Calculated properties

compound  space group  case  theory  result
LaSeO3F  P-1  -1.5% uniaxial strain along [001]  r2SCAN meta-GGA  distance from fluorine to the furthest atom in its first coordination sphere 2.354 Å; mean transverse normal strain 0.205 %
Ag2ScF5  No. 71  P = 6 GPa  r2SCAN meta-GGA  distance from fluorine to the furthest atom in its first coordination sphere 1.996 Å; relative change in volume ΔV/V_0 -8.271 %
Rb4I3BrF4  No. 38  +1% axial strain in the [001] direction  r2SCAN meta-GGA  distance from fluorine to the furthest atom in its first coordination sphere 2.941 Å; mean transverse normal strain -0.272 %
CsSnGaF6  P1  -3.6% uniaxial strain along [001], other dimensions held  DFT (PBEsol)  distance from fluorine to the furthest atom in its first coordination sphere 2.216 Å
YLu2F3Br6  No. 12  -1% axial strain in the [001] direction  r2SCAN+D3(BJ)  distance from fluorine to the furthest atom in its first coordination sphere 2.153 Å; mean transverse normal strain 0.404 %
AsPO2F6  P-1  at 2 GPa  r2SCAN+D3(BJ)  distance from fluorine to the furthest atom in its first coordination sphere 1.729 Å; relative change in volume ΔV/V_0 -8.899 %
InSnF5  Immm  -1.5% biaxial strain in the (001) plane  r2SCAN meta-GGA  distance from fluorine to the furthest atom in its first coordination sphere 2.030 Å; out-of-plane strain normal to (001) 0.372 %
K2MgH3F  No. 71  P = 4.5 GPa  r2SCAN meta-GGA  distance from fluorine to the furthest atom in its first coordination sphere 1.977 Å; relative change in volume ΔV/V_0 -11.26 %